Computed values

## ordered Sn0.4Ge0.3Si0.3 (Imm2)
PBEsol results
remark: doubtful: it includes the strain energy of another functional's geometry
enthalpy of formation: 0.13 eV/atom

## GeHg2SnO5 (P3m1)
revPBE+D3(BJ) results
remark: doubtful: it includes the strain energy of another functional's geometry
enthalpy of formation: -0.76 eV/atom